{"compound": "NaTl-type lithium aluminide", "system": "+1.5% biaxial strain parallel to (110)", "method": "DFT (r2SCAN)", "D_calc [g/cc]": 1.721, "mean nearest-neighbor separation [Å]": 2.751, "d_min(Al–first shell) [Å]": 2.752, "distance from aluminum to the furthest atom in its first coordination sphere [Å]": 2.789, "(110) out-of-plane strain [%]": -0.378, "measured": "unstrained LiAl (δ, cubic, Fd-3m): density 1.725 g/cm³"}
{"compound": "VNO2F6", "space_group": "Cmmm", "system": "at 2 GPa", "method": "rVV10", "remark": "doubtful: it relaxed to a cell whose proportions differ from the given one's by over 8%; without LO-TO splitting", "ω_max(Γ) [cm⁻¹]": 2324}
{"compound": "strontium telluride", "space_group": "#194", "system": "external pressure of 6 GPa", "method": "DFT (LDA)", "lowest zone-center optical phonon frequency (negative if imaginary) [cm⁻¹]": 101.2}
{"compound": "gadolinium pyrosilicate", "space_group": "#12", "system": "+1.5% biaxial strain parallel to (100)", "method": "PBEsol+U", "maximum site-projected spin moment [μB]": 6.848}